Computed values

ωB97X-D3(BJ) run on the gas-phase reaction HfCpCl3 + Si(OH)(OSiH3)3 → Hf(OH)Cl3 + Si(OSiH3)3(cyclo[CHCHCHCHCH]), second reactant: a molecular model of a lone silanol; surface modeled: silica finished: new Hf–O bond length in the first product = 1.89 Å, Mayer bond order of the new Hf-O bond in the first product = 1.14, Hirshfeld charge of Hf in the first product = 0.72 e, length of the new silicon–carbon bond in the second reaction product = 1.87 Å, Mayer bond index for the Si-C bond formed in the second product = 0.98, Hirshfeld (stockholder) charge on the reaction-centre Si of the second product = 0.56 e
B3LYP-D4/C-PCM run on second transition state in the aqueous cleavage of the Hf-O bond of Hf(OH)3-OY(OH)2(H2O) (a cluster model of doped or mixed HfO2) by HF, 3 further explicit waters, etchant at 1 mol/L, a path on which the metal first binds the new group; at this point: Hf-O breaks and H transfer finished: Hf–O_LG distance (LG: leaving group) = 2.493 Å, modulus of the imaginary frequency ω_i = 1024 cm^-1